- wurtzite GaN with Mg on 6.25% of the cation sites and Mo on 2.08% of the cation sites, stress-free, one quasi-random Ga44Mg3MoN48 cell: HSE06 (remark: not checked against measurements) stiffened longitudinal acoustic velocity along c 7.91 km s⁻¹
- Hf-doped wurtzite Zn$_{0.67}$Mg$_{0.33}$O with Hf on 2.08% of cation sites and charge-compensating vacancies on 2.08% of cation sites, unstressed, disorder represented by a single Zn$_{30}$Mg$_{16}$HfO$_{48}$ quasirandom cell: PBEsol (remark: not checked against measurements) stiffened longitudinal acoustic velocity along c 5.99 km s⁻¹